Task: estimate the BEEF-vdW result for Co2MgSi (Fm-3m).
Answer: bulk modulus B 164 GPa

Q: What does MACE-MPA-0+D3(BJ) (machine-learned potential) give for CaSc2O4 (Fd-3m)?
A: The bulk modulus B is 130 GPa.

Task: estimate the MACE-MPA-0 (machine-learned potential) result for MnAu5 (Cmmm).
Answer: bulk modulus B 125 GPa

Task: estimate the PBEsol result for MgZrCoRh (P-42m) (same cell size and shape as MgZrRuRh).
Answer: bulk modulus B 122 GPa

Task: estimate the PET-OMat-S (machine-learned potential) result for PtNi7Si8 (Cm).
Answer: bulk modulus B 166 GPa

Task: estimate the PET-OMat-S (machine-learned potential) result for Ti3NbC2N2 (R3m).
Answer: bulk modulus B 260 GPa

Task: estimate the PBEsol result for YSc2SiC (P4/mmm).
Answer: bulk modulus B 106 GPa

Q: What does r²SCAN give for K2In (P6/mmm)?
A: The bulk modulus B is 11 GPa.

Task: estimate the r²SCAN result for SrLi2Pt (Cmcm).
Answer: bulk modulus B 34 GPa

Q: What does PBEsol give for Zr6CSb (R-3)?
A: The bulk modulus B is 111 GPa.

Task: estimate the MACE-MPA-0 (machine-learned potential) result for LiScPb2O6 (R3).
Answer: bulk modulus B 89 GPa

Q: What does SevenNet-0 (machine-learned potential) give for YNiPb (P63/mmc)?
A: The bulk modulus B is 76 GPa.